Calculated properties

Ba2Mn2FeCoP4 in C222, at 9 GPa | r2SCAN meta-GGA (remark: without LO-TO splitting) | highest optical phonon frequency at Γ 466 1/cm
ordered In0.5Ga0.5S in I4/mcm | r2SCAN meta-GGA | DOS within ~0.2 eV of E_F 0.046 states/eV per atom | G_H 26.78 GPa | modulus of elasticity (Hill average) 65.49 GPa | C11 71.59 GPa | C12 24.56 GPa | C13 12.04 GPa
1T-MnSe2 | PBEsol+DMFT | largest paramagnetic-state d-shell local moment at long times 3.413 μ_B | largest instantaneous d-shell magnetic moment 3.624 μ_B
Mg2BN2Cl in C2/c | SCAN+rVV10 | directional harmonic mean hole mass ⟨1/m_h*⟩⁻¹ 1.751 m_0